DFT results

At the LAK on r2SCAN geometries level, an O atom (bonded to 1 In and 3 Zn; 2.70 Å from the defect) at an O vacancy holding two H (charge +2; as one H on metal and a hydroxyl; the missing O was bonded to 2 In, 1 Ga and 1 Zn; nearest metals Ga at 2.0 Å, In at 2.2 Å, Zn at 2.5 Å, In at 2.5 Å and Zn at 3.2 Å) in a-InGaZnO<sub>4</sub> (remark: such values missed their lab check; a learned potential made the glass) shows a ¹⁷O quadrupole coupling constant (C_Q) of -2.26 MHz.
At the DD-PBE0 on r2SCAN geometries level, an extra Zn atom in organosilicate glass (SiCOH) with CH2 as a quarter of its bridges (charge +1, Fermi level at mid-gap, mean over cells' lowest sites) (remark: not checked against measurements; the glass is a bond-switching model) shows a solution energy relative to a free Zn atom of 0.97 eV.
According to rev-vdW-DF2, adsorbed PF<sub>2</sub> on Si-terminated tetragonal MoSi<sub>2</sub>(112) has a nearest-neighbour P_ads–Si_surf distance of 2.35 angstrom and an internal F-P bond length of the adsorbate of 1.62 angstrom.
According to r2SCAN on r2SCAN+rVV10 geometries, a C atom (in C6H14N; bonded to H, N and 2 C; one of 2 alike) of the adsorbed product of the step SiH3(NiPr2) → SiH3* + NiPr2* on clean Ru(0001) surface (surface coverage 0.99 nm⁻²) (remark: the product may have lower forms) has a ground-state Bader charge of C of 0.42 e, a Bader atomic charge q(C) in the core-hole final state, hole charge counted of -0.68 e and a core-hole-induced increase in the adsorbate's Bader electron count (overestimates CT) of 0.62.
At the RPBE level, Ga on Cu's site in CuAl2 (space group I4/mcm) (remark: not checked against measurements) shows a ΔE<sub>f</sub> relative to the most stable Ga site (Cu-rich limit set by E<sub>f</sub> = 0 for a native defect) of 0.99 eV, a ΔE<sub>f</sub> relative to the most stable Ga site (Al-rich limit set by E<sub>f</sub> = 0 for a native defect) of 0.00 eV and a defect formation energy relative to the lowest-energy Ga site, with chemical potentials halfway between their extremes of 0.43 eV.
According to PBE0-D3(BJ)//ωB97X-D3(BJ), the I⁻ + CI<sub>2</sub>⁺ ion-pair channel of gas-phase CI<sub>3</sub> under electron impact (remark: not checked against measurements) has a thermodynamic threshold (T = 0 K) of 7.13 eV.
At the PBEsol (partly with r2SCAN force constants) + T-matrix and Boltzmann transport level, Hf-site In (InHf) in monoclinic HfO<sub>2</sub> (space group P2<sub>1</sub>/c) (direction-averaged, q = -1, n<sub>def</sub> = 1e20 cm⁻³, carrier-phonon scattering not included) (remark: the same calculation in r2SCAN missed its lab check on dopants that give free carriers; the defect's scattering is probably a little low; the host's anharmonic force constants fit less well than usual) shows a phonon heat conductivity at a temperature of 200 K of 20.0 W/(m·K), a phonon heat conductivity at a temperature of 400 K of 9.17 W/(m·K) and a phonon heat conductivity at a temperature of 600 K of 6.16 W/(m·K).
At the r2SCAN+rVV10 level, the reaction SiH3Cl(g) → SiH3* + Cl* (dissociative adsorption) at the two atoms of one dimer (bare Si and bare Si) on otherwise H-passivated Si(001)-2×1 surface (2.36 nm² surface cell) (remark: this method missed its lab check on barriers) shows an activation barrier from the adsorbed state of 0.17 eV, a transition-state energy relative to the separated reactants of -0.26 eV, a reverse barrier of 2.21 eV and a ΔE‡_overall, largest rise from any state to a subsequent one of 0.17 eV.
According to optB86b-vdW, a bilayer of GaSe-type Ga2SSe (Se-Ga-Ga-S from the bottom) on H-MoTe2 midway between AbA BccB and AbA CaaC stacking (stacking sequence read from the bottom up, capital letters denote anions, lattice-matched by strain) (remark: not checked against measurements) has an electrostatic potential jump from the vacuum below to the vacuum above of -219.3 mV.
At the HSE06 level, La on Mo's site in a stack of amorphous Al2O3 between Mo(110) electrodes (0.8 Å from the electrode's outer plane at interface 1, at a site bonded to 3 Al + 10 Mo, 8.9×10¹³ per cm²) (remark: one site in one model; includes a wider rearrangement of the stack; a hybrid's energy for a metal is a doubtful reference; not checked against measurements) shows a formation energy at the electrode's Fermi level (against double hcp La and bcc Mo) of 0.56 eV.
At the harmonic transition-state theory on r2SCAN+rVV10//rev-vdW-DF2 level, the reaction Al(CH3CH(CH3)O)(N(CH3)2)2* → Al(CH3CH(CH3)O)(N(CH3)2)* + N(CH3)2* on Al-terminated γ-TiAl(110) (remark: the same calculation in rev-vdW-DF2 missed its lab check on barriers; the slab's lower magnetic state isn't used) shows a 200 °C forward rate constant, log10(k/s⁻¹) of 6.2, a 300 °C forward rate constant, log10(k/s⁻¹) of 7.6, a 400 °C forward rate constant, log10(k/s⁻¹) of 8.6, a log10(k<sub>rev</sub>/s⁻¹) at 300 °C, per site at unit coverages of 8.1 and a log10 of the fraction of gas-phase collisions with the surface that lead to reaction at 300 °C of 0.0.
According to optB88-vdW//rev-vdW-DF2, the dissociation of adsorbed PF<sub>2</sub>O into adsorbed PF<sub>2</sub> and O on Ir(111) (remark: the same calculation in rev-vdW-DF2 missed its lab check) has an E<sub>TS</sub> − E<sub>IS</sub>, with the adsorbed reactant as initial state of 1.87 eV.
According to RPBE//r2SCAN+rVV10, the removal of one surface atom as SiF4(g) on reorganized amorphous SiO<sub>2</sub> surface with F after removal of 2.1 O/nm² and addition of 2 F in place of each (1.45 nm² surface cell) (remark: not checked against measurements; an upper bound; one patch of a glass that a learned potential made) has a lowest-energy removal cost among the sites examined, any ligands taken off the surface of 3.04 eV.
According to GGA-PBEsol, Ca-doped tetragonal (P42/nmc) HfO<sub>2</sub> with Ca on 3.12% of cation sites and compensating vacancies on 1.56% of O sites (stress-free, Hf<sub>31</sub>CaO<sub>63</sub> SQS supercell, one configuration) (remark: the same calculation in r2SCAN+rVV10 missed its lab check) has a relative energy (polar Pca2_1 phase = 0) of 53.3 meV per formula unit.
According to r²SCAN, an H atom (neighbours In at 1.84 Å (which has 4 O), In at 1.94 Å (4 O); nearest O at 2.47 and 2.66 Å) at an O vacancy holding two H (charge 0; as two H on metals; the missing O was bonded to 4 In; nearest metals In at 2.2 Å, In at 2.2 Å, In at 2.2 Å, In at 2.3 Å and In at 3.7 Å) in a-In–Ga–Zn–O with cation ratio In:Ga:Zn = 4:1:1 (remark: such values missed their lab check, which had only other elements; a learned potential made the glass; includes a lasting rearrangement of the glass) has a ²H NMR quadrupolar coupling parameter C_Q of 0.066 MHz and an electric field gradient asymmetry parameter of 0.29.
According to RPBE//r2SCAN+rVV10, the etch step *ReCl4 + *Cl → ReCl5(g) (the Re is an adatom, and takes Cl from the terrace) on Re(0001) with 3.8×10¹⁴ cm⁻² Cl adsorbed on the terrace (1.05 nm² surface cell) (remark: not checked against measurements) has a ΔE to the adsorbed final state, prior to desorption of 0.17 eV.
According to ωB97M-V//ωB97X-D3(BJ), gas-phase negative ion formation via e⁻ + WOCl<sub>4</sub>(OH<sub>2</sub>) → WCl<sub>4</sub>(OH<sub>2</sub>) + O⁻ (remark: not checked against measurements) has a thermodynamic threshold (T = 0 K) of 4.25 eV.
At the PBEsol + harmonic transition-state theory on rescaled r2SCAN geometries and vibrations level, F migration by the interstitial mechanism in Al3Sc (space group Pm-3m) (under 1 bar each of HF and H2, as if the solution stayed dilute and no compound formed) (remark: not checked against measurements) shows a common logarithm of the permeability coefficient in atoms per metre per second at 100 °C of 0.0, a common logarithm of the permeability coefficient in atoms per metre per second at 400 °C of 8.2 and a common logarithm of the permeability coefficient in atoms per metre per second at 800 °C of 12.0.
At the PBE0-D3(BJ)//ωB97X-D3(BJ) level, the gas-phase dissociative ionization e⁻ + Cu(NHMe) → Cu⁺ + NHMe + 2 e⁻ (remark: not checked against measurements) shows a thermodynamic threshold (T = 0 K) of 9.97 eV.
According to rev-vdW-DF2, the reaction Ti(N(CH3)2)2* + H* → Ti(N(CH3)2)* + HN(CH3)2* on N/Ti-terminated TiN(100) (remark: this method missed its lab check; the saddle is only one stage's, and another may be higher; DFT didn't follow the whole path) has an activation energy E<sub>a</sub> (reference: reactants adsorbed separately) of 1.66 eV.
According to HSE06 on r2SCAN+rVV10 geometries, an unsupported (110) nanosheet comprising 8 cationic layers of orthorhombic Pca21-ZrO<sub>2</sub> (biaxially strained by +3%, bare surfaces, polar axis [001]) (remark: not checked against measurements; the k-mesh can miss a band edge) has an energy from the valence band maximum to the vacuum level (average of both surfaces) of 6.78 eV, a mean electron affinity of the two faces of 1.54 eV and a computed energy gap (counting any surface states) of 5.23 eV.
According to scalar-relativistic CCSD(T), an isolated pair of neutral Ca atoms (lowest electronic state found, relative to the separate atoms) (remark: not checked against measurements) has an interatomic potential at 2.2 Å of 4.018 eV, an interatomic potential at 2.4 Å of 3.102 eV, an interatomic potential at 2.6 Å of 2.275 eV, an interatomic potential at 2.8 Å of 1.676 eV and an interatomic potential at 3 Å of 1.002 eV.
At the r²SCAN level, an O atom (bonded to 1 In and 3 Zn; 3.94 Å from the defect) at an O vacancy (charge 0; the missing O was bonded to 1 In and 3 Zn; nearest metals Zn at 1.7 Å, Zn at 1.9 Å, In at 2.2 Å, Zn at 2.4 Å and Zn at 3.1 Å) in a-InZnO (In:Zn = 1:3) (remark: not checked against measurements; a learned potential made the glass; it may ionize in a larger cell; with the core hole its sign may differ) shows an initial-state oxygen 1s core-electron binding energy minus its mean value in the film without defects of 0.09 eV and an initial-state O 1s core-level shift (CLS) from the same atom's binding energy in the pristine structure of -0.06 eV.
According to RPBE ΔSCF on r2SCAN+rVV10 geometries, a Si atom (bonded to N and 3 C; one of 2 alike) of intact adsorbed SiMe3(NHSiMe3) on pristine RuAl (110) facet (surface coverage 1.00 nm⁻²) (remark: not checked against measurements; at best metastable, as a reacted form is lower; the hole is probably overscreened in this small cell) has a core-level Si 2p3/2 binding-energy shift (relative to Si bonded to N and 3 C in gaseous SiMe3(NHSiMe3), after adding the adsorbate-free surface's work function) of -0.50 eV.